Crystal	Symmetry	System	Method	Remark	Result
double perovskite Ba₂YBiO₆	Fm3̄m	(110) facet, top layer half a plane of O, then half a plane of O and Ba₂YBiO₂, from the bulk band edges	DFT (r2SCAN)	-	CBM depth below vacuum 3.5 eV
LaInO₃	P6₃cm	(112̄0) facet, top layer InO₂, then La₂O₂	DFT (r2SCAN)	-	surface energy 0.8 J/m2
SiGe	-	Sb migration by the interstitial mechanism, ordered zinc-blende, charge +1	hybrid DFT (HSE06)	In r2SCAN a form with the displaced host atom further from the guest, or the host further rearranged, lies up to 0.2 eV below the lowest compact form; In r2SCAN the search met a form with two or more host atoms on other elements' sites, 1.3 eV under the path's top	E_mig for diffusion in three dimensions 1.07 eV
SrTeSe₂	Pm	hydrogen interstitial (Hᵢ)	r2SCAN+rVV10 with HSE06 band edges	-	(+/0) CTL above the VBM 0.93 eV; (+/0) CTL below the CBM 0.01 eV
ZnMoTeO₆	P2₁2₁2	antisite molybdenum on the tellurium sublattice (Mo_{Te})	DD-RSH-CAM	further charges may be stable	(2+/+) CTL above the VBM 2.11 eV; (2+/+) CTL below the CBM 2.91 eV; (+/0) CTL above the VBM 2.77 eV; (+/0) CTL below the CBM 2.25 eV; (0/-) CTL above the VBM 3.53 eV; (0/-) CTL below the CBM 1.49 eV
CuAlSeS	I212121	interstitial H	hybrid DFT (HSE06)	-	(+/-) CTL above the VBM 1.07 eV; (+/-) CTL below the CBM 1.55 eV
BaLaAgSe2S	Cmcm	Ba vacancy, in the growth that favours it most	r2SCAN+rVV10 with HSE06 band edges	-	ΔE_f(q = +2) with the Fermi energy at the VBM 2.59 eV; ΔE_f(q = -1) with the Fermi energy at the VBM 2.90 eV; ΔE_f(q = -2) with the Fermi energy at the VBM 3.44 eV
Sr₃Ga₄O₉	P1̄	fluorine-on-oxygen substitution (F_{O}), 2i Wyckoff site with reduced coordinates (0.29, 0.24, 0.2)	r2SCAN with HSE06 band edges	-	number of unpaired electrons per defect of charge +1 0.00; number of unpaired electrons per defect of charge 0 1; number of unpaired electrons per defect of charge -1 0.00
Mg₃NF₃	Pm3̄m	(110) facet, top layer half a plane of Mg₂F₂, then MgNF	DFT (r2SCAN)	-	theoretical E_g,surf 2.50 eV
AgCuHgGeS₄	I4̄	sulfur vacancy (V_{S}), at the defect's most favorable μ limit	r2SCAN with HSE06 band edges	further charges may be stable	formation energy (E_F = E_g/2) 1.09 eV
MgSnF₆	R3̄	(112̄0) facet, top layer half a plane of F, then half a plane of F and F	DFT (r2SCAN)	-	surface energy 0.8 J/m2
NaAgCl₄	P2₁/c	-	r2SCAN+rVV10	-	theoretical direct gap E_g^dir 1.00 eV
D022 TiAl₃	-	dilute Zn dopant	DFT (r2SCAN)	it replaces Al	enthalpy of solution at saturation 0.51 eV; solute relaxation volume -1.0 Å³ per solute atom
BaTi2O5	C2	Ba migration by the vacancy mechanism, charge: 2, path: the easiest	r2SCAN on a learned potential's paths	-	E_m 2.85 eV
Ga₄TiO₈	C2/m	-	DFT (r2SCAN)	-	cell volume per atom 11 A^3/atom
La₃YO₆	R3̄	(101̄1) facet, top layer half a plane of Y, then O, from the bulk band edges	hybrid DFT (HSE06)	-	CBM depth below vacuum -0.7 eV